Computed values

- HfTi3N4Br4 [Pm]: r²SCAN0+SOC (remark: doubtful: it includes the strain energy of another functional's geometry) ΔE$_{mix}$ vs. R-3m TiNBr and R-3m HfNBr 14.18 meV/atom